With r2SCAN meta-GGA, we obtain for Ru substituting for Co at the coincidence interface of Si-terminated CoSi2(111) with N-terminated WC-type TaN(0001) (one solute atom per 0.86 nm², matched at 7:12 surface cells, rotated by 10.9°, TaN strained by -2.2% and -2.2%) (remark: this method missed its lab check; an idealized interface, with no sites tried inside the TaN; a lower structure may exist; the clean interface may be only metastable; the conductor would break within itself first; the fracture surfaces are metastable) a Δ(2γ_int) per solute atom in the Rice-Wang model, solute on the TaN fracture surface (negative = embrittling) of 2.77 eV and a ΔW$_{sep}$/A, solute on the TaN fracture surface of 0.52 J/m^2.
With r2SCAN meta-GGA, we obtain for Mg segregated to the coincidence interface between Mo(110) and TiN(001) (one solute atom per 0.84 nm², with TiN strained -1.9% and -4.1% to fit a 12:10 surface-cell match at 26.2° rotation) (remark: this method missed its lab check; an idealized interface, with no sites tried inside the TiN; the fracture surfaces are metastable) a Rice-Wang embrittlement energy per solute atom, signed negative for embrittlers and positive for cohesion enhancers, solute ending up on the Mo fracture surface of -1.37 eV and a ΔW$_{sep}$ per unit area, solute staying with the Mo slab on separation of -0.26 J/m^2.
With DFT (PBEsol), we obtain for Mg at the Σ19 (116)[1-10] symmetric tilt grain boundary in bcc Mo (one solute atom per 0.61 nm²) (remark: only its sign in r2SCAN was checked against measurements) a change in ideal work of separation per segregant atom, Rice-Wang thermodynamic model, segregant at its most favourable site on either fracture surface (negative if embrittling) of -1.35 eV.
Calculations on Pd at the coincidence-site interface formed by joining Mo(110) to Ru(0001) (1.05 nm² of interface per solute atom, supercell with 15:16 surface cells, rotation angle 24.7°, in-plane strains in Ru of 3% and 0.9%) with DFT (PBEsol) (remark: the same calculation in r2SCAN missed its lab check; an idealized interface, with no sites tried inside the Ru) yield a Rice-Wang embrittlement energy per solute atom, signed negative for embrittlers and positive for cohesion enhancers, solute ending up on the Ru fracture surface of 0.20 eV.
Calculations on O substituting for N at the Σ3 (112)[1-10] symmetric tilt grain boundary in rock-salt TiN (one solute per 0.88 nm² of boundary area) with RPBE (remark: not checked against measurements) yield a change in ideal work of separation per segregant atom, Rice-Wang thermodynamic model, segregant at its most favourable site on either fracture surface (negative if embrittling) of -0.83 eV.
With r2SCAN meta-GGA, we obtain for Co at the Σ9 symmetric tilt grain boundary with [1$\bar{1}$0] tilt axis and (221) habit plane in fcc Ir (one solute per 0.89 nm² of boundary area) (remark: only its sign was checked against measurements) a change in ideal work of separation per segregant atom, Rice-Wang thermodynamic model, segregant at its most favourable site on either fracture surface (negative if embrittling) of -0.32 eV and a W$_{sep}$(segregated) − W$_{sep}$(clean), solute at the lowest-energy site on either fracture surface of -0.06 J/m^2.
Calculations on Ti at the coherent Cu(111)/bilayer h-BN interface (one solute atom per 0.66 nm², with BN strained 0.7% and 0.7% to fit a 1:1 surface-cell match at 0° rotation) with rev-vdW-DF2 (remark: the same calculation in r2SCAN missed its lab check; an idealized interface, with no sites tried inside the BN) yield a Rice-Wang embrittlement energy per solute atom, signed negative for embrittlers and positive for cohesion enhancers, solute ending up on the Cu fracture surface of 0.02 eV.
Calculations on B at the Σ11 (332)[1-10] symmetric tilt grain boundary in bcc W (one solute atom per 0.94 nm²) with r2SCAN meta-GGA (remark: only its sign was checked against measurements) yield a change in ideal work of separation per segregant atom, Rice-Wang thermodynamic model, segregant at its most favourable site on either fracture surface (negative if embrittling) of 0.40 eV and a W$_{sep}$(segregated) − W$_{sep}$(clean), solute at the lowest-energy site on either fracture surface of 0.07 J/m^2.
Calculations on Mn substituting for Ni at the coincidence interface of NiAl(110) with bcc Ta(110) (0.70 nm² of interface per solute atom, supercell with 2:3 surface cells, rotation angle 0°, in-plane strains in Ta of 0.1% and 0.1%) with RPBE (remark: the same calculation in r2SCAN missed its lab check; an idealized interface, with no sites tried inside the Ta; the conductor would break within itself first) yield a Δ(2γ_int) per solute atom in the Rice-Wang model, solute on the NiAl fracture surface (negative = embrittling) of 0.14 eV.
With r2SCAN meta-GGA, we obtain for Mn-for-Ni substitution at the (111) twin interface in MnP-type NiSi (one solute per 1.14 nm² of boundary area) (remark: not checked against measurements; the cut leaves faces that lie above the crystal's plain ones) a change in ideal work of separation per segregant atom, Rice-Wang thermodynamic model, segregant remaining at its as-fractured site (negative if embrittling) of 0.00 eV, a ΔW$_{sep}$ (solute at its as-cleaved surface site) of 0.00 J/m^2 and a surface segregation energy from a substitutional site in bulk NiSi, solute left at its as-cleaved site (negative if bound) of -0.33 eV.
With r2SCAN meta-GGA, we obtain for metastable Al-terminated θ-CuAl$_{2}$(001)/N-terminated WC-type TaN(0001) coincidence interface with P substituting for Cu (one solute atom per 1.08 nm², with TaN strained 0.1% and -3.7% to fit a 3:15 surface-cell match at 15° rotation) (remark: this method missed its lab check; an idealized interface, with no sites tried inside the TaN; the clean interface may be only metastable; a lower structure may exist; the fracture surfaces are metastable; a lower, rearranged form isn't counted; may depend strongly on the coverage; the conductor would break within itself first) a Δ(2γ_int) per solute atom in the Rice-Wang model, solute on the CuAl$_{2}$ fracture surface (negative = embrittling) of -0.60 eV and a ΔW$_{sep}$/A, solute on the CuAl$_{2}$ fracture surface of -0.09 J/m^2.
With RPBE, we obtain for Co substituting for Mo at the coincidence interface of tetragonal MoSi2(110) with Ti-terminated TiN(111) (one solute atom per 0.71 nm², matched at 4:9 surface cells, rotated by 0.1°, TiN strained by 0.9% and 0.6%) (remark: the same calculation in r2SCAN missed its lab check; an idealized interface, with no sites tried inside the TiN; the conductor would break within itself first) a Δ(2γ_int) per solute atom in the Rice-Wang model, solute on the TiN fracture surface (negative = embrittling) of 2.07 eV.
Calculations on P substituting for Mo at the coincidence interface of tetragonal MoSi2(110) with β-Si3N4(0001) (one solute atom per 0.53 nm², matched at 3:1 surface cells, rotated by 29.9°, Si3N4 strained by 3.1% and 2.8%) with RPBE (remark: the same calculation in r2SCAN missed its lab check; an idealized interface, with no sites tried inside the Si3N4; the fracture surfaces are metastable; holds only for this coverage, as the guest rebuilds the face; includes a transfer of charge that parted faces wouldn't have) yield a Δ(2γ_int) per solute atom in the Rice-Wang model, solute on the Si$_{3}$N$_{4}$ fracture surface (negative = embrittling) of 0.05 eV.
Calculations on Mo at the Cu(111)/β-Si$_{3}$N$_{4}$(0001) coincidence interface (one solute atom per 0.50 nm², with Si$_{3}$N$_{4}$ strained -0.3% and -0.3% to fit a 9:1 surface-cell match at 0° rotation) with r2SCAN meta-GGA (remark: this method missed its lab check; an idealized interface, with no sites tried inside the Si3N4; the fracture surfaces are metastable; the conductor would break within itself first; holds only for this coverage, as the guest rebuilds the face; includes a transfer of charge that parted faces wouldn't have) yield a Δ(2γ_int) per solute atom in the Rice-Wang model, solute on the Si$_{3}$N$_{4}$ fracture surface (negative = embrittling) of -1.04 eV and a ΔW$_{sep}$/A, solute on the Si$_{3}$N$_{4}$ fracture surface of -0.33 J/m^2.
With RPBE, we obtain for Ag at the coincidence-site interface formed by joining Cu(111) to W(110) (1.11 nm² of interface per solute atom, supercell with 10:8 surface cells, rotation angle 5.3°, in-plane strains in W of -0.3% and -2.3%) (remark: the same calculation in r2SCAN missed its lab check; an idealized interface, with no sites tried inside the W; the conductor would break within itself first) a Rice-Wang embrittlement energy per solute atom, signed negative for embrittlers and positive for cohesion enhancers, solute ending up on the Cu fracture surface of -0.36 eV.
Calculations on interstitial C at the coincidence interface of C54 TiSi2(001) with N-terminated wurtzite AlN(000-1) (one solute atom per 0.79 nm², matched at 4:9 surface cells, rotated by 0.1°, AlN strained by 2.5% and 1.9%, with a the shortest axis and c the longest) with DFT (PBEsol) (remark: the same calculation in r2SCAN missed its lab check; an idealized interface, with no sites tried inside the AlN; the fracture surfaces are metastable; the conductor would break within itself first) yield a Δ(2γ_int) per solute atom in the Rice-Wang model, solute on the TiSi$_{2}$ fracture surface (negative = embrittling) of -0.13 eV.
With RPBE, we obtain for C interstitial at the coincidence-site-lattice interface between tetragonal WSi$_{2}$(110) and N-terminated TiN(111) (one solute atom per 0.71 nm², with TiN strained 1.2% and 0.4% to fit a 4:9 surface-cell match at 0.2° rotation) (remark: the same calculation in r2SCAN missed its lab check; an idealized interface, with no sites tried inside the TiN; the fracture surfaces are metastable) a Δ(2γ_int) per solute atom in the Rice-Wang model, solute on the WSi$_{2}$ fracture surface (negative = embrittling) of -0.84 eV.
With r2SCAN meta-GGA, we obtain for the Zn-doped Σ27(115)[1$\bar{1}$0] STGB in fcc Cu (one solute per 1.00 nm² of boundary area) (remark: only its sign was checked against measurements) a change in ideal work of separation per segregant atom, Rice-Wang thermodynamic model, segregant at its most favourable site on either fracture surface (negative if embrittling) of -0.23 eV and a W$_{sep}$(segregated) − W$_{sep}$(clean), solute at the lowest-energy site on either fracture surface of -0.04 J/m^2.
With r2SCAN meta-GGA, we obtain for Mn substituting for Al at the RuAl(110)/Ta-terminated WC-type TaN(0001) coincidence interface (one solute atom per 1.51 nm², with TaN strained 1.6% and -0.5% to fit a 6:10 surface-cell match at 24.7° rotation) (remark: this method missed its lab check; an idealized interface, with no sites tried inside the TaN; the host has moments that may be an artifact; the conductor would break within itself first) a Δ(2γ_int) per solute atom in the Rice-Wang model, solute on the RuAl fracture surface (negative = embrittling) of -0.01 eV and a ΔW$_{sep}$/A, solute on the RuAl fracture surface of 0.00 J/m^2.
Calculations on Ga at the (10-12)[1-210] symmetric tilt grain boundary in hcp Ru (one solute atom per 0.69 nm²) with r2SCAN meta-GGA (remark: only its sign was checked against measurements) yield a change in ideal work of separation per segregant atom, Rice-Wang thermodynamic model, segregant remaining at its as-fractured site (negative if embrittling) of -0.55 eV and a ΔW$_{sep}$ (solute at its as-cleaved surface site) of -0.13 J/m^2.
Calculations on substitutional Cu on the Co site at the coincidence-site interface of Si-terminated CoSi$_{2}$(111) and elemental Ru(0001) (0.86 nm² of interface per solute atom, supercell with 7:13 surface cells, rotation angle 5.2°, in-plane strains in Ru of 2% and 2%) with RPBE (remark: the same calculation in r2SCAN missed its lab check; an idealized interface, with no sites tried inside the Ru; the conductor would break within itself first) yield a Rice-Wang embrittlement energy per solute atom, signed negative for embrittlers and positive for cohesion enhancers, solute ending up on the Ru fracture surface of 0.96 eV.
With r2SCAN meta-GGA, we obtain for Fe at the Mo(110)/β-Si$_{3}$N$_{4}$(0001) coincidence interface (one solute atom per 1.05 nm², with Si$_{3}$N$_{4}$ strained 3.6% and 1.5% to fit a 15:2 surface-cell match at 19.5° rotation) (remark: this method missed its lab check; an idealized interface, with no sites tried inside the Si3N4; the fracture surfaces are metastable) a Rice-Wang embrittlement energy per solute atom, signed negative for embrittlers and positive for cohesion enhancers, solute ending up on the Mo fracture surface of 0.42 eV and a ΔW$_{sep}$ per unit area, solute staying with the Mo slab on separation of 0.06 J/m^2.
With DFT (PBEsol), we obtain for interfacial Ru replacing Al in the CSL-matched NiAl(110)/AlN(000$\bar{1}$) interface with N-terminated wurtzite AlN (one solute atom per 0.93 nm², with AlN strained 3.7% and -2.7% to fit a 8:11 surface-cell match at 12.4° rotation) (remark: the same calculation in r2SCAN missed its lab check; an idealized interface, with no sites tried inside the AlN; the conductor would break within itself first) a Δ(2γ_int) per solute atom in the Rice-Wang model, solute on the NiAl fracture surface (negative = embrittling) of 0.10 eV.
Calculations on In at the coincidence interface of Cu(001) with TiN(001) (one solute atom per 0.83 nm², matched at 13:9 surface cells, rotated by 33.7°, TiN strained by 1.5% and 1.5%) with r2SCAN meta-GGA (remark: this method missed its lab check; an idealized interface, with no sites tried inside the TiN) yield a Δ(2γ_int) per solute atom in the Rice-Wang model, solute on the TiN fracture surface (negative = embrittling) of 1.21 eV and a ΔW$_{sep}$/A, solute on the TiN fracture surface of 0.23 J/m^2.